| Compound | Case | Functional | Remark | Result |
|---|---|---|---|---|
| HfO2 (amorphous) on MoS2 (monolayer) | O atom (bonded to 2 Hf at 1.99 to 2.02 Å with an angle of 153°; 1.7 Å from the defect's centre; 2.4 Å into the amorphous HfO2 from the interface) at an O vacancy (charge +2; 2.1 Å into the amorphous HfO2 from the interface) in a stack | r2SCAN ΔSCF on HSE06+D3(BJ) geometries | atoms' shifts narrowly missed their lab check; one small model of the interface; not converged with the cell's size | O 1s binding energy shift relative to the average inside the defect-free amorphous HfO2 0.21 eV |
| amorphous In-Zn-O with In:Zn = 1:2 | O atom (neighbours Zn at 1.96 Å (which has 4 O), In at 2.07 Å (4 O), In at 2.12 Å (6 O), Zn at 2.49 Å (4 O); 2.58 Å from the defect) at interstitial H (charge -1; as H on metal; nearest metals Zn at 1.7 Å, Zn at 1.8 Å, In at 2.1 Å, Zn at 3.1 Å and Zn at 3.7 Å) | HSE06 ΔSCF on r2SCAN geometries | not checked against measurements; a learned potential made the glass; usually not the lowest form at this charge; without the cell's charged background, about 0.2 eV higher per unit of positive charge | O 1s XPS binding energy shift vs. the mean over O atoms in the defect-free film -0.15 eV |
| beta-Ga2O3 | S–vacancy complex (S_O–V_O), charge +2, on the O site with 4 Ga at 1.87 to 2.07 Å and the O site with 3 Ga at 1.84 to 1.94 Å, atom: O with 4 Ga at 1.88 to 2.06 Å, 4.6 Å from the defect | HSE06 ΔSCF on r2SCAN geometries | such values missed their lab check | O 1s BE shift referenced to the same crystallographic site in the pristine host 1.15 eV; O 1s XPS chemical shift vs. the mean of all oxygen sites in the defect-free crystal 0.92 eV |
| amorphous phase of InGaZnO4 (270 K/ps quench) | hydroxyl's O at interstitial H (charge +1) | HSE06 ΔSCF on r2SCAN geometries | a learned potential made the glass; without the cell's charged background, about 0.2 eV higher per unit of positive charge; some sites include a lasting rearrangement of the glass | chemical shift of the O 1s binding energy with respect to its average in the defect-free film, averaged over the 5 O atoms bound to 1 In and 2 Zn 1.49 eV |